Simulation summary

compound & system & theory & remark & binding energy E$_{b}$ of the hafnium 4f7/2 level with respect to the vacuum level of the surface without adsorbates (calibrated to one measured line) [eV] \\
\hline
(-111)-oriented monoclinic HfO$_{2}$ after surface hydroxylation (2.3 × 10¹⁴ terminal and 2.3 × 10¹⁴ bridging OH groups/cm²) & surface Hf atom (bonded to 6 O, and to N of the adsorbate; 1.8 Å below the adsorbate-free surface's top heavy atom) beside intact adsorbed SiH3(NMe2), surface concentration Γ = 0.76 nm⁻² & HSE06 ΔSCF on r2SCAN+rVV10 geometries & its lab check passed, but had no case like this; its calibration, in a metal, may not carry over; less sure for a transition metal in a compound & 21.42 \\